Relaxed structures from a DFT study of an O vacancy near the interface of amorphous Al2O3 on ZnO(11-20)

They can include metastable forms and reference structures, such as a clean host or a free molecule. Learned potentials proposed many of the starting structures, and made any amorphous part.

A reaction's end (Al50H2O138Zn64, charge +2), relaxed in r2SCAN:
254
Lattice="11.2082 0 0 0 10.4233 0 0 0 24.4161" pbc="T T T"
Zn 7.518 2.706 0.252
O 3.913 7.171 0.521
O 9.67 1.754 0.579
Zn 3.806 5.173 0.622
O 7.557 10.072 0.597
Zn 9.549 10.22 0.592
O 7.546 4.622 0.67
Zn 1.857 2.628 0.8
O 1.853 4.618 0.753
Zn 1.966 7.918 0.774
Zn 7.634 7.954 0.833
O 1.978 9.822 0.789
Zn 3.721 0.084 0.95
O 3.771 2.09 0.858
O 9.462 7.286 0.855
Zn 9.298 5.26 0.953
O 6.717 2.097 2.178
Zn 10.337 2.53 2.249
Zn 6.631 5.213 2.226
Zn 4.813 7.813 2.247
Zn 6.719 0.144 2.303
O 4.724 4.659 2.28
O 6.667 7.207 2.347
O 4.872 9.803 2.334
O 10.374 9.781 2.341
Zn 1.023 10.406 2.343
O 1.026 1.969 2.388
Zn 4.877 2.696 2.397
O 10.404 4.525 2.37
O 1.113 7.186 2.438
Zn 10.475 7.828 2.437
Zn 1.03 5.236 2.464
Zn 7.613 2.635 3.833
O 3.899 1.971 3.944
O 9.468 1.971 3.925
O 7.583 4.604 3.896
Zn 3.868 5.236 3.943
O 3.898 7.211 3.9
Zn 7.618 7.816 3.935
O 7.61 9.798 3.891
Zn 3.897 10.412 3.947
Zn 2.023 2.575 3.971
O 2.022 4.554 4
Zn 9.454 5.178 3.982
O 9.479 7.158 4.007
Zn 2.039 7.843 4.021
O 2.024 9.812 3.977
Zn 9.474 10.419 3.952
O 6.71 1.972 5.497
Zn 4.841 2.594 5.546
Zn 10.432 2.574 5.521
O 4.816 4.572 5.549
Zn 6.683 5.192 5.515
Zn 4.828 7.803 5.526
Zn 6.702 10.418 5.513
O 1.091 1.956 5.601
O 10.433 4.551 5.578
Zn 1.089 5.18 5.607
O 1.098 7.16 5.629
O 6.686 7.168 5.554
Zn 10.441 7.79 5.586
O 4.841 9.776 5.553
O 10.428 9.766 5.568
Zn 1.083 10.404 5.581
Zn 7.664 2.573 7.094
O 7.643 4.55 7.131
Zn 7.649 7.793 7.107
O 7.648 9.763 7.133
Zn 3.895 10.391 7.146
O 3.914 1.945 7.166
O 9.525 1.932 7.173
Zn 2.047 2.566 7.197
O 2.042 4.543 7.221
Zn 3.902 5.178 7.167
Zn 9.508 5.169 7.183
O 3.913 7.154 7.167
O 9.509 7.15 7.231
Zn 2.05 7.781 7.22
O 2.032 9.755 7.196
Zn 9.516 10.379 7.191
Zn 4.875 2.567 8.748
Zn 6.706 5.155 8.724
Zn 6.706 10.411 8.722
O 6.749 1.954 8.751
Zn 10.49 2.54 8.751
O 4.841 4.546 8.806
O 10.466 4.521 8.798
Zn 1.131 5.137 8.839
O 6.729 7.138 8.775
Zn 4.855 7.777 8.761
Zn 10.515 7.754 8.78
O 4.862 9.745 8.75
O 10.45 9.726 8.829
Zn 1.109 10.384 8.802
O 1.148 1.938 8.859
O 1.145 7.121 8.881
Zn 7.858 7.867 10.107
Zn 7.71 2.533 10.335
O 7.652 4.536 10.339
O 7.701 9.756 10.315
Zn 3.906 10.36 10.338
O 3.985 1.918 10.375
O 9.589 1.924 10.421
Zn 9.561 5.023 10.425
Zn 3.891 5.131 10.403
O 3.963 7.108 10.4
Zn 2.119 7.764 10.445
O 2.044 9.721 10.393
Zn 2.121 2.538 10.462
O 2.025 4.532 10.492
O 9.575 7.065 10.475
Zn 9.577 10.373 10.467
O 4.915 9.669 11.902
O 6.784 1.824 11.997
Zn 10.663 2.396 11.986
Zn 4.866 2.463 12.041
Zn 6.691 5.034 11.97
H 6.465 6.832 12.023
Zn 4.918 7.681 12.015
Zn 10.589 7.784 11.981
Zn 6.782 10.206 12.029
O 10.492 4.385 12.089
O 4.831 4.481 12.098
O 10.527 9.727 12.115
Zn 1.245 10.304 12.122
O 1.326 1.84 12.156
Zn 1.145 5.102 12.185
O 1.224 7.163 12.243
H 8.541 6.281 12.255
O 7.973 4.134 13.124
O 8.992 6.46 13.089
O 8.057 9.244 13.123
O 2.651 9.43 13.214
O 9.298 1.542 13.397
O 3.736 1.613 13.378
Al 7.728 2.434 13.392
O 3.763 6.804 13.391
O 2.409 4.236 13.454
Al 4.158 10.317 13.496
Al 3.984 5.047 13.614
Al 2.292 7.779 13.592
Al 9.661 4.742 13.69
Al 2.184 2.41 13.81
Al 9.62 10.036 13.788
Al 8.286 7.815 14.068
O 0.532 2.905 14.355
O 0.065 5.596 14.37
O 5.564 9.975 14.417
O 9.958 8.259 14.476
O 11.111 0.263 14.579
O 6.761 1.995 14.786
Al 10.384 1.934 14.85
O 4.928 4.288 14.894
O 9.478 3.674 15.124
O 1.351 8.132 15.11
Al 11.098 7.138 15.205
Al 1.271 4.393 15.255
Al 6.802 0.26 15.367
O 7.589 7.209 15.521
O 8.57 10.351 15.462
O 2.439 0.415 15.675
O 2.511 3.012 15.735
O 2.728 5.588 15.73
Al 1.012 9.887 15.704
Al 6.112 3.194 15.927
Al 3.751 4.184 16.29
O 4.962 7.715 16.332
O 6.879 4.79 16.416
O 10.16 1.78 16.613
Al 6.188 6.427 16.583
O 10.295 6.659 16.688
Al 10.053 3.535 16.804
Al 3.155 1.522 16.857
O 4.626 2.715 16.934
O 0.391 4.4 16.864
Al 8.705 7.328 16.921
Al 3.425 6.795 16.993
O 6.343 10.398 17.04
Al 9.451 0.122 17.068
O 11.118 9.707 17.169
O 7.218 2.54 17.308
O 4.608 5.443 17.476
Al 5.018 9.145 17.619
O 3.924 0.089 17.845
O 1.742 6.86 17.758
O 8.811 8.831 17.81
Al 7.464 4.164 17.943
Al 0.244 5.911 18.029
O 7.308 6.824 17.998
O 9.199 4.363 18.136
Al 6.982 1.114 18.286
O 2.133 1.621 18.41
O 3.899 7.92 18.439
O 8.67 0.717 18.622
O 2.801 4.178 18.812
Al 11.075 9.022 18.845
Al 4.523 4.5 19.04
Al 7.587 8.303 19.02
Al 1.338 3.061 19.116
O 10.664 7.283 19.139
Al 2.809 0.167 19.197
O 6.272 4.117 19.238
Al 2.38 7.697 19.191
O 6.115 9.235 19.19
O 1.613 9.268 19.297
O 10.873 2.393 19.385
O 0.399 4.744 19.414
Al 9.973 3.949 19.777
O 6.265 1.48 19.965
Al 9.681 1.256 20.088
O 10.38 9.942 20.191
O 8.621 2.783 20.272
O 2.174 6.656 20.503
Al 5.66 10.308 20.544
Al 6.958 3.114 20.595
O 8.152 7.788 20.572
Al 2.339 4.829 20.69
Al 9.783 6.967 20.683
O 3.865 10.333 20.677
O 4.198 4.758 20.77
O 1.816 3.055 20.862
O 9.456 5.235 20.915
O 6.855 4.404 21.819
O 11.026 7.637 21.781
O 6.619 9.666 21.874
O 1.353 0.191 22.04
O 10.111 1.178 21.96
Al 10.861 9.933 21.965
Al 5.266 5.103 22.125
Al 1.641 1.995 22.209
O 5.438 6.863 22.158
Al 1.586 7.096 22.172
Al 7.084 7.796 22.177
O 1.822 5.273 22.372
Al 3.095 10.126 22.376
Al 8.633 4.947 22.541
O 2.904 8.286 22.547
O 3.279 1.59 22.744
O 8.465 6.791 22.809
O 8.746 3.278 23.071
Al 10.097 2.275 23.36
Al 4.551 7.937 23.425
O 10.152 9.225 23.449
O 0.649 2.815 23.477
O 4.597 4.183 23.503
O 6.108 1.587 23.622
O 10.277 5.303 23.598
Al 10.217 7.364 23.575
O 4.494 9.822 23.584
Al 6.34 10.177 23.636
Al 4.538 2.408 23.686
Al 0.82 5.042 23.769
O 6.364 8.257 23.844
O 0.853 6.97 23.928

A reaction's end (Al50H2O138Zn64, charge +2), relaxed in r2SCAN:
254
Lattice="11.2082 0 0 0 10.4233 0 0 0 24.4161" pbc="T T T"
Zn 7.518 2.704 0.258
O 3.911 7.171 0.52
O 9.661 1.758 0.575
Zn 3.802 5.173 0.625
O 7.55 10.072 0.608
Zn 9.542 10.223 0.592
O 7.543 4.62 0.673
Zn 1.854 2.63 0.801
O 1.849 4.619 0.75
O 9.457 7.288 0.848
Zn 1.964 7.919 0.771
Zn 7.629 7.955 0.836
O 1.976 9.824 0.787
O 3.769 2.091 0.863
Zn 3.719 0.086 0.959
Zn 9.294 5.261 0.952
O 6.714 2.093 2.19
Zn 6.628 5.208 2.231
Zn 4.81 7.81 2.247
Zn 6.717 0.14 2.32
Zn 10.331 2.53 2.251
O 4.721 4.656 2.281
O 6.663 7.204 2.347
O 4.868 9.8 2.341
O 10.368 9.782 2.34
Zn 1.019 10.405 2.343
O 1.021 1.968 2.387
Zn 4.875 2.693 2.404
O 10.399 4.524 2.369
O 1.109 7.185 2.431
Zn 10.471 7.827 2.431
Zn 1.025 5.234 2.463
O 3.895 1.967 3.95
O 9.465 1.968 3.929
Zn 7.606 2.627 3.85
O 7.578 4.597 3.9
Zn 3.862 5.23 3.945
O 3.893 7.205 3.895
Zn 7.614 7.811 3.937
O 7.604 9.796 3.915
Zn 2.017 2.571 3.973
O 2.015 4.55 3.998
Zn 9.449 5.172 3.987
O 9.474 7.153 3.993
Zn 2.035 7.841 4.015
O 2.02 9.81 3.976
Zn 3.896 10.407 3.956
Zn 9.47 10.417 3.954
O 6.706 1.958 5.514
Zn 10.427 2.572 5.528
O 4.812 4.564 5.549
Zn 6.681 5.184 5.521
Zn 4.824 7.792 5.521
Zn 6.7 10.405 5.549
O 1.086 1.95 5.602
Zn 4.838 2.587 5.554
O 10.426 4.548 5.583
Zn 1.082 5.176 5.609
O 1.09 7.156 5.616
O 6.683 7.162 5.553
Zn 10.434 7.783 5.574
O 4.839 9.766 5.561
O 10.419 9.762 5.572
Zn 1.078 10.399 5.583
Zn 7.654 2.55 7.12
O 7.64 4.527 7.129
Zn 7.645 7.784 7.11
O 3.913 1.935 7.176
O 9.521 1.931 7.18
Zn 2.043 2.561 7.199
O 2.032 4.536 7.22
Zn 3.892 5.167 7.168
Zn 9.506 5.155 7.202
O 3.9 7.144 7.152
O 9.499 7.138 7.205
Zn 2.04 7.774 7.21
O 2.03 9.752 7.199
O 7.634 9.756 7.192
Zn 3.898 10.383 7.154
Zn 9.502 10.381 7.187
Zn 6.696 5.138 8.712
O 6.69 7.124 8.75
O 6.76 1.907 8.791
Zn 4.887 2.543 8.755
Zn 10.476 2.543 8.767
O 4.839 4.521 8.794
O 10.454 4.516 8.824
Zn 1.119 5.128 8.845
Zn 4.821 7.774 8.75
Zn 10.506 7.758 8.753
O 4.859 9.744 8.772
O 10.427 9.732 8.826
Zn 1.084 10.383 8.789
Zn 6.724 10.359 8.819
O 1.138 1.935 8.859
O 1.134 7.112 8.858
Zn 7.787 7.739 10.15
Zn 7.721 2.568 10.348
O 7.66 4.548 10.319
Zn 3.831 10.375 10.31
O 3.987 1.928 10.392
O 9.577 1.879 10.428
Zn 3.916 5.118 10.404
O 3.922 7.094 10.375
O 9.579 7.093 10.39
Zn 2.074 7.751 10.441
O 1.987 9.712 10.396
Zn 2.113 2.535 10.458
O 2.044 4.524 10.485
Zn 9.553 5.081 10.467
O 7.678 9.659 10.504
Zn 9.582 10.336 10.476
H 6.48 6.943 11.912
O 4.795 9.646 11.871
O 6.781 1.851 12.011
Zn 10.666 2.396 11.966
Zn 4.869 2.538 12.042
Zn 6.839 5.179 11.987
Zn 10.5 7.587 12.047
Zn 4.886 7.667 11.972
O 1.32 1.807 12.147
O 10.533 4.363 12.07
O 4.924 4.543 12.093
Zn 1.179 10.262 12.128
Zn 6.571 10.325 12.088
Zn 1.173 5.093 12.186
O 1.216 7.156 12.237
H 8.291 8.994 12.153
O 10.463 9.618 12.169
O 9.063 6.431 13.045
O 7.988 4.123 13.109
O 8.055 9.132 13.093
O 2.603 9.435 13.246
O 9.307 1.514 13.404
O 3.746 1.624 13.367
Al 7.751 2.445 13.399
O 2.471 4.228 13.416
O 3.767 6.817 13.39
Al 4.112 10.322 13.485
Al 9.648 4.807 13.626
Al 4.031 5.061 13.592
Al 2.275 7.767 13.591
Al 2.198 2.43 13.769
Al 9.682 10.018 13.867
Al 8.378 7.627 14.066
O 5.668 10.05 14.232
O 0.567 2.916 14.341
O 0.139 5.604 14.373
O 11.159 0.286 14.598
O 9.946 8.285 14.582
O 6.779 2.025 14.795
Al 10.405 1.971 14.828
O 4.944 4.309 14.9
O 9.515 3.708 15.082
O 1.358 8.128 15.129
Al 11.114 7.123 15.224
Al 6.804 0.296 15.349
Al 1.282 4.396 15.267
O 8.56 10.34 15.416
O 7.574 7.201 15.519
O 2.513 0.372 15.701
O 2.526 3.008 15.734
O 2.731 5.588 15.74
Al 1.054 9.885 15.717
Al 6.12 3.215 15.933
Al 3.757 4.191 16.284
O 4.958 7.735 16.328
O 6.889 4.797 16.439
O 10.128 1.797 16.582
Al 6.182 6.433 16.596
O 10.289 6.635 16.696
Al 10.044 3.561 16.776
Al 3.172 1.533 16.868
O 4.636 2.732 16.94
O 0.401 4.39 16.876
Al 8.705 7.335 16.91
Al 3.421 6.803 16.991
O 6.324 10.401 16.997
Al 9.453 0.131 17.052
O 11.13 9.731 17.169
O 7.211 2.533 17.314
O 4.615 5.46 17.477
Al 5.014 9.152 17.628
O 1.741 6.869 17.761
O 8.819 8.847 17.784
O 3.954 0.117 17.886
Al 7.469 4.149 17.957
Al 0.245 5.913 18.035
O 7.305 6.857 17.998
O 9.201 4.365 18.13
Al 6.963 1.1 18.283
O 2.13 1.626 18.405
O 3.903 7.929 18.443
O 8.659 0.716 18.609
O 2.801 4.186 18.807
Al 11.081 9.034 18.84
Al 4.522 4.508 19.039
Al 7.602 8.33 19.011
Al 1.334 3.069 19.107
O 10.664 7.295 19.136
Al 2.81 0.182 19.212
O 6.271 4.123 19.242
Al 2.382 7.706 19.195
O 6.136 9.278 19.175
O 1.618 9.279 19.297
O 10.87 2.396 19.379
O 0.401 4.75 19.421
Al 9.973 3.952 19.772
O 6.261 1.489 19.968
Al 9.676 1.261 20.079
O 10.377 9.949 20.184
O 8.616 2.789 20.261
O 2.174 6.662 20.503
Al 5.657 10.322 20.55
Al 6.955 3.118 20.599
O 8.153 7.807 20.566
Al 2.334 4.833 20.687
Al 9.779 6.975 20.68
O 3.864 10.337 20.69
O 4.194 4.764 20.769
O 1.817 3.054 20.855
O 9.45 5.241 20.906
O 6.851 4.41 21.819
O 11.024 7.645 21.778
O 6.615 9.672 21.876
O 1.349 0.196 22.038
O 10.104 1.181 21.954
Al 10.856 9.938 21.961
Al 5.262 5.107 22.125
Al 1.637 2.001 22.207
O 5.435 6.869 22.155
Al 1.582 7.099 22.172
Al 7.082 7.803 22.174
O 1.814 5.275 22.367
Al 3.089 10.13 22.387
Al 8.631 4.952 22.535
O 2.901 8.289 22.55
O 3.273 1.594 22.751
O 8.464 6.797 22.799
O 8.741 3.282 23.063
Al 10.091 2.278 23.355
Al 4.55 7.94 23.426
O 10.146 9.23 23.446
O 0.643 2.82 23.472
O 4.593 4.185 23.502
O 6.105 1.589 23.626
O 10.271 5.306 23.594
Al 10.213 7.369 23.572
O 4.491 9.823 23.591
Al 6.336 10.179 23.643
Al 4.535 2.411 23.691
Al 0.814 5.041 23.766
O 6.364 8.259 23.842
O 0.848 6.972 23.925

A reaction's end (Al50H2O138Zn64, charge +2), relaxed in r2SCAN:
254
Lattice="11.2082 0 0 0 10.4233 0 0 0 24.4161" pbc="T T T"
Zn 7.51 2.704 0.251
O 3.91 7.167 0.52
O 9.675 1.749 0.585
Zn 3.802 5.17 0.621
O 7.555 10.068 0.597
Zn 9.547 10.216 0.593
O 7.542 4.62 0.668
Zn 1.856 2.622 0.8
O 1.852 4.611 0.754
Zn 1.964 7.915 0.767
Zn 7.636 7.948 0.827
O 1.976 9.818 0.792
Zn 3.719 0.079 0.946
O 3.769 2.085 0.859
O 9.462 7.278 0.856
Zn 9.295 5.253 0.956
O 6.714 2.097 2.176
Zn 6.626 5.215 2.222
Zn 4.811 7.814 2.241
Zn 6.717 0.143 2.3
Zn 10.337 2.53 2.253
O 4.721 4.659 2.281
O 6.663 7.207 2.341
O 4.868 9.805 2.336
O 10.372 9.78 2.345
Zn 1.021 10.406 2.343
O 1.026 1.968 2.391
Zn 4.874 2.696 2.396
O 10.402 4.524 2.375
O 1.112 7.185 2.433
Zn 10.476 7.827 2.432
Zn 1.028 5.235 2.461
Zn 7.612 2.638 3.828
O 3.896 1.976 3.946
O 9.466 1.975 3.931
O 7.581 4.606 3.89
Zn 3.863 5.24 3.941
O 3.896 7.215 3.896
Zn 7.619 7.821 3.922
O 7.607 9.803 3.893
Zn 3.895 10.418 3.947
Zn 9.472 0.001 3.953
Zn 2.019 2.581 3.972
O 2.018 4.559 4
Zn 9.453 5.179 3.987
O 9.477 7.16 3.998
Zn 2.038 7.85 4.009
O 2.022 9.817 3.979
Zn 6.701 0.004 5.513
O 6.706 1.979 5.493
Zn 4.838 2.604 5.545
Zn 10.428 2.582 5.527
Zn 6.679 5.198 5.504
O 6.68 7.173 5.537
Zn 4.827 7.815 5.517
O 1.087 1.964 5.602
O 4.811 4.581 5.552
O 10.43 4.559 5.586
Zn 1.085 5.189 5.606
O 1.097 7.169 5.617
Zn 10.44 7.798 5.572
O 4.839 9.788 5.559
O 10.422 9.775 5.573
Zn 1.078 10.413 5.58
Zn 7.66 2.586 7.086
O 7.639 4.562 7.118
Zn 7.64 7.796 7.083
O 7.639 9.767 7.14
Zn 3.895 10.411 7.149
O 9.519 1.944 7.181
O 3.915 1.963 7.172
Zn 2.044 2.578 7.195
O 2.041 4.553 7.218
Zn 3.895 5.198 7.166
Zn 9.51 5.172 7.201
O 3.926 7.173 7.167
O 9.498 7.157 7.206
Zn 2.066 7.8 7.192
O 2.033 9.774 7.197
Zn 9.508 10.392 7.195
O 6.733 1.958 8.737
Zn 4.873 2.61 8.743
Zn 6.708 5.171 8.708
Zn 10.549 7.773 8.726
Zn 6.694 10.417 8.726
Zn 10.482 2.551 8.766
O 10.451 4.526 8.821
O 4.836 4.589 8.817
Zn 1.113 5.131 8.836
O 1.161 7.115 8.828
O 6.716 7.156 8.774
Zn 4.843 7.808 8.768
O 10.451 9.742 8.825
O 4.842 9.774 8.777
Zn 1.105 10.405 8.8
O 1.147 1.956 8.86
Zn 7.971 7.914 9.973
Zn 3.865 0.029 10.326
Zn 7.747 2.471 10.302
O 7.678 4.488 10.281
O 7.701 9.766 10.32
O 9.61 1.882 10.431
O 3.967 1.995 10.376
Zn 3.881 5.162 10.416
O 9.629 7.086 10.369
O 3.917 7.152 10.408
Zn 2 7.762 10.437
O 2.032 9.728 10.401
Zn 2.087 2.572 10.474
O 2.018 4.564 10.499
Zn 9.551 5.089 10.47
Zn 9.611 10.33 10.51
H 6.289 6.944 11.475
Zn 6.773 4.732 11.936
O 4.876 9.858 11.947
O 6.783 1.817 11.988
Zn 4.865 2.449 12.048
Zn 10.654 2.408 12.002
H 6.858 7.029 11.972
Zn 4.368 8.031 12.049
Zn 6.785 10.175 12.039
O 10.486 4.378 12.093
O 4.879 4.546 12.093
Zn 10.391 7.627 12.098
Zn 1.183 10.26 12.128
O 1.316 1.809 12.154
Zn 1.12 5.116 12.203
O 1.157 7.172 12.238
O 10.491 9.635 12.159
O 8.942 6.43 13.059
O 7.975 4.04 13.172
O 8.006 9.213 13.189
O 2.669 9.355 13.177
O 9.302 1.503 13.407
O 3.723 1.662 13.401
Al 7.731 2.353 13.411
O 2.432 4.238 13.416
O 3.7 6.81 13.406
Al 3.994 5.058 13.613
Al 2.188 7.736 13.63
Al 4.071 10.378 13.64
Al 9.591 4.821 13.651
Al 2.167 2.442 13.782
Al 9.602 10.008 13.837
Al 8.319 7.718 14.051
O 0.535 2.918 14.341
O 0.119 5.622 14.374
O 5.485 9.954 14.5
O 11.118 0.271 14.588
O 9.936 8.275 14.557
O 6.742 1.944 14.792
Al 10.386 1.955 14.842
O 4.934 4.281 14.883
O 9.504 3.715 15.106
O 1.321 8.144 15.144
Al 11.075 7.131 15.237
Al 1.264 4.402 15.266
Al 6.788 0.21 15.387
O 7.572 7.213 15.532
O 8.567 10.365 15.491
O 2.499 0.378 15.601
O 2.502 3.005 15.731
O 2.739 5.578 15.725
Al 1.016 9.9 15.712
Al 6.119 3.175 15.918
Al 3.755 4.167 16.281
O 4.956 7.694 16.345
O 6.877 4.776 16.419
O 10.161 1.806 16.605
Al 6.198 6.421 16.583
O 10.278 6.637 16.713
Al 3.164 1.505 16.83
Al 10.046 3.564 16.785
O 4.628 2.688 16.906
O 0.397 4.401 16.876
Al 8.699 7.347 16.916
Al 3.43 6.775 17.004
Al 9.463 0.149 17.074
O 6.351 10.369 17.069
O 11.132 9.737 17.18
O 7.216 2.527 17.306
O 4.607 5.419 17.477
Al 5.016 9.122 17.629
O 3.909 0.063 17.825
O 1.742 6.846 17.756
O 8.841 8.83 17.838
Al 7.462 4.15 17.945
Al 0.243 5.903 18.042
O 7.309 6.83 18.001
O 9.195 4.352 18.144
Al 6.987 1.106 18.291
O 2.125 1.604 18.375
O 3.895 7.902 18.452
O 8.677 0.722 18.627
O 2.802 4.159 18.811
Al 11.055 9.019 18.846
Al 4.519 4.494 19.046
Al 7.591 8.299 19.028
Al 1.338 3.043 19.107
Al 2.802 0.155 19.184
O 6.269 4.102 19.24
O 10.677 7.275 19.152
Al 2.367 7.69 19.191
O 6.108 9.212 19.207
O 1.602 9.262 19.294
O 10.876 2.379 19.398
O 0.404 4.731 19.424
Al 9.974 3.936 19.781
O 6.265 1.468 19.967
Al 9.681 1.249 20.1
O 10.372 9.934 20.203
O 8.62 2.774 20.282
O 2.166 6.646 20.502
Al 5.655 10.298 20.546
Al 6.957 3.104 20.599
O 8.155 7.78 20.58
Al 2.326 4.816 20.683
Al 9.784 6.956 20.686
O 3.858 10.33 20.669
O 4.191 4.754 20.772
O 1.822 3.033 20.854
O 9.456 5.225 20.919
O 6.85 4.395 21.821
O 11.023 7.627 21.789
O 6.618 9.661 21.877
O 1.349 0.182 22.045
O 10.11 1.169 21.971
Al 10.858 9.923 21.972
Al 5.261 5.096 22.125
Al 1.637 1.986 22.208
O 5.437 6.856 22.16
Al 1.583 7.083 22.171
Al 7.083 7.789 22.179
O 1.813 5.258 22.367
Al 3.091 10.118 22.371
Al 8.629 4.939 22.544
O 2.902 8.277 22.544
O 3.275 1.582 22.746
O 8.46 6.781 22.817
O 8.741 3.27 23.077
Al 10.095 2.27 23.366
Al 4.549 7.931 23.423
O 0.648 2.813 23.475
O 4.593 4.177 23.504
O 10.151 9.215 23.456
O 6.103 1.581 23.623
O 10.274 5.293 23.602
Al 10.217 7.354 23.578
O 4.49 9.815 23.581
Al 6.337 10.171 23.636
Al 4.534 2.402 23.685
Al 0.817 5.027 23.767
O 6.36 8.252 23.845
O 0.854 6.957 23.929
